Simulation summary

crystal & system & method & remark & result \\
\hline
CHCCC on Ru(0001) & - & r2SCAN+rVV10//rev-vdW-DF2 & the same calculation in rev-vdW-DF2 missed its lab check & formation energy with CH$_4$(g) and H$_2$(g) as reference states 5.44 eV \\
SiClCH2CHCH2 adsorbate on Ni-terminated δ-Ni2Si(100) (lattice axes b < a < c) & - & optB88-vdW//rev-vdW-DF2 & the same calculation in rev-vdW-DF2 missed its lab check & E$_f$ (vs. CH$_4$(g), SiH$_4$(g), HCl(g), H$_2$(g)) 0.17 eV \\
CH$_3$CO on Mo(321) & - & RPBE//rev-vdW-DF2 & the same calculation in rev-vdW-DF2 missed its lab check & E$_{form}$ (ref. CH$_4$(g), H$_2$O(g), H$_2$(g)) 1.54 eV \\
SiCl2F adsorbed on Si-terminated C54-TiSi2(111) & - & RPBE//rev-vdW-DF2 & the same calculation in rev-vdW-DF2 missed its lab check & E$_f$ (vs. HF(g), SiH$_4$(g), HCl(g), H$_2$(g)) -2.54 eV \\
F-doped amorphous Ga-Zn-O (one F_O, Ga:Zn = 5:1) & O site originally coordinated by three Ga at 1.82, 1.84 and 1.95 Å, Fermi level at the CBM, relative to ½F$_2$ and ½O$_2$ & DD-PBE0 & a learned potential made the glass; not checked against measurements; one site in one model; may include the glass's own relaxation; the ion has left its site, so it's more like an interstitial near a neutral vacancy & formation energy of the defect in the -1 charge state -0.21 eV \\
adsorbed CH$_3$CH$_2$CHC on Ni–Si-terminated NiSi(010) (lattice constants ordered b < a < c) & - & optB88-vdW//rev-vdW-DF2 & the same calculation in rev-vdW-DF2 missed its lab check & formation energy with CH$_4$(g) and H$_2$(g) as reference states 2.73 eV \\
O_i in a-Ga-Zn-O (Ga:Zn = 1:5) & site hosting a peroxo group at defect charge 0, one O neighboring Ga at 1.94 Å and Zn at 2.05 and 2.23 Å, its partner Zn at 1.97 and 2.14 Å, Fermi level at the bottom of the conduction band, with respect to 1/2 O$_2$ & HSE06 (relaxed in HSE06) & a learned potential made the glass; not checked against measurements, and a related check on crystals missed; one site in one model; a lower form of another sort isn't counted & formation energy of the defect in the -1 charge state 0.12 eV \\
Ir(EtCp) adsorbed on Ir(111) & - & r2SCAN+rVV10//rev-vdW-DF2 & the same calculation in rev-vdW-DF2 missed its lab check & formation energy with Ir(s), CH$_4$(g) and H$_2$(g) as reference states 6.41 eV \\